[r²SCAN+rVV10] Al2Ca5Sb6 in Pbam: mean atomic volume = 28.9 Å³/atom
[r²SCAN] AlGaCuLa in R3m: Ga quadrupolar asymmetry parameter η_Q = 0.00, magnitude of e²qQ/h at the Ga site = 1.12 MHz, highest NQR transition frequency for Ga = 0.558 MHz, Al-site V_zz = -0.13 ×10²¹ V/m², Al quadrupolar asymmetry parameter η_Q = 0.00, magnitude of e²qQ/h at the Al site = 0.474 MHz
[r²SCAN] Rh2La3Ca2 in C2/m: N_3d(E_F) of Ca in states/(eV·Ca atom) = 0.37, N_5d(E_F) of La in states/(eV·La atom) = 0.76, N_4f(E_F) of La in states/(eV·La atom) = 0.054, N_4d(E_F) of Rh in states/(eV·Rh atom) = 0.16
[r²SCAN] Ag5Sb in Cmmm: bare plasma frequency ω_pl = 6.21 eV, rms Fermi velocity ⟨v_F²⟩^(1/2) = 10.2 ×10⁵ m/s, ρ_0 × λ = 13.6 ×10⁻¹⁶ Ω m², smallest intraband plasma frequency = 5.81 eV, maximum plasma frequency = 6.57 eV, figure of merit ρλ along the optimal transport axis = 12.2 ×10⁻¹⁶ Ω m²
[r²SCAN+rVV10] SnGeSe2 in Pmn21: conduction-band mass along the layers = 0.30 m_0, density of states effective mass for electrons = 0.58 m_0, CB effective density of states at 300 K = 1.1e+19 per cm³, energy of the next conduction band above the lowest one = 0.43 eV, effective hole mass = 0.32 m_0, in-plane hole effective mass = 0.23 m_0
[r²SCAN+rVV10] CdK4Br6 in R-3c: energy above the convex hull = 0.0 meV atom⁻¹, E_coh per atom = 3.00 eV per atom, mass density = 3.50 g cm⁻³
[r²SCAN+U] Co2NiMgO6 in P-1: heat of formation = -1.36 eV per atom
[r²SCAN] CoMnP in Pnma: spin polarisation at the Fermi level = -48 %
[r²SCAN] Al12Ga2Zn5 in Immm: shortest Ga–Al bond length = 2.69 angstrom, shortest Zn–Al bond length = 2.77 angstrom, smallest aluminum–aluminum separation d_min = 2.78 angstrom
[r²SCAN] Co2TaZr in Amm2: mean Bader effective charge Q_B of Zr = 1.44 e, mean Bader effective charge Q_B of Ta = 0.96 e, mean Bader effective charge Q_B of Co = -1.20 e
[r²SCAN+rVV10] Ag5BaSe4 in Immm: real part of the dielectric function at 633 nm = 5.7, Im(ε) at 633 nm = 2.4
[r²SCAN+rVV10 shifted to the HSE06 gap] BeK3Cl5 in I4/mcm: static refractive index n(0) = 1.62, high-frequency dielectric constant = 2.63, RI at 589 nm = 1.64, double refraction at long wavelengths = 0.002, birefringence at 589 nm = 0.002, ν_d = 54
[r²SCAN] Au3Ag2Sr in Cmcm: mean Bader atomic volume of strontium = 20.6 Å^3, mean Bader atomic volume of silver = 20.5 Å^3, mean Bader atomic volume of gold = 24.8 Å^3
[r²SCAN] Al3Fe4V2 in P-3m1: elastic tensor component C11 = 297 GPa, elastic tensor component C12 = 88.6 GPa, elastic tensor component C13 = 45.6 GPa, elastic tensor component C33 = 343 GPa, elastic tensor component C44 = 77.7 GPa, elastic tensor component C14 = 33.4 GPa
[r²SCAN+U] TaInMnO6 in P42nm: density of states effective mass for electrons = 1.7 m_0, CB effective density of states at 300 K = 5.6e+19 per cm³, splitting between the lowest CB and the next like-spin CB = 0.03 eV, effective hole mass = 1.9 m_0, hole DOS effective mass = 1.8 m_0, effective density of states for holes at T = 300 K = 6.2e+19 per cm³
[r²SCAN] CaNi2P2 in P4/nmm: interband ε_2 at 3 eV = 7.4, interband ε_2 at 5 eV = 8.4
[r²SCAN shifted to the HSE06 gap] Li6NBr3 in P21/c: static refractive index n(0) = 1.84, high-frequency dielectric constant = 3.38, RI at 589 nm = 1.90, double refraction at long wavelengths = 0.013, birefringence at 589 nm = 0.016, ν_d = 20
[r²SCAN] TaHfC in P3m1: maximum ρλ over the transport axes = 11.0 ×10⁻¹⁶ Ω m², current spin polarization = -7 %
[r²SCAN] Ag2Y2GeSi in P-6m2: real part of the dielectric function at 633 nm = -2.5, Im(ε) at 633 nm = 24
[r²SCAN] Zn3PtIr2Zr3 in P-62m: mean imaginary part of the interband dielectric function from 800 to 2500 nm = 41
[r²SCAN+U] NiTcO2 in C2/m: maximum ρλ over the transport axes = 348 ×10⁻¹⁶ Ω m², current spin polarization = -64 %
[r²SCAN] CoCeSi in P4/nmm: maximum ρλ over the transport axes = 29.8 ×10⁻¹⁶ Ω m², current spin polarization = -34 %
[r²SCAN] Ir9FeTi2 in P4/mmm, recoil-free γ-ray resonance absorption by iridium-193: average Mössbauer isomer shift (IS) referenced to iridium metal = 0.61 mm/s
[r²SCAN] PtFe3 in R-3m: calculated energy gap = 0.00 eV
[r²SCAN] ScCo4Al in F-43m: bare plasma frequency ω_pl = 3.49 eV, rms Fermi velocity ⟨v_F²⟩^(1/2) = 2.35 ×10⁵ m/s, ρ_0 × λ = 10.5 ×10⁻¹⁶ Ω m², current spin polarization = -21 %
[r²SCAN] Ga2Zn5Ba5 in C2/m: DOS at the Fermi level = 0.66 per eV per atom
[r²SCAN+rVV10] Sb2O3 in C2/m: mean Bader effective charge Q_B of Sb = 1.95 e, mean Bader effective charge Q_B of O = -1.30 e
[r²SCAN+U+rVV10] C2H6NiO6 in P21/c: heat of formation = -1.07 eV per atom
[r²SCAN shifted to the HSE06 gap] Th2TaNbN6 in P21/c: static refractive index n(0) = 3.36, high-frequency dielectric constant = 11.3, RI at 589 nm = 3.95, double refraction at long wavelengths = 0.023, birefringence at 589 nm = 0.609, lowest photon energy with direct absorption coefficient α_dir ≥ 1 μm⁻¹ = 1.50 eV
[r²SCAN] Ga3Fe3Mn2 in Pmmm: real part of the dielectric function at 633 nm = -0.66, Im(ε) at 633 nm = 20
[r²SCAN+rVV10 shifted to the HSE06 gap] C14H15FeNO2 in P21: refractive index at 589 nm for light polarized at 17° to a = 1.72, n_b(589 nm) = 1.78, refractive index at 589 nm at 18° to the c axis = 1.83
[r²SCAN] SrPdCuZn2 in Imm2: perceptual lightness L* = 85, CIE a* = 2, b* = 7, C* (CIELAB color) = 7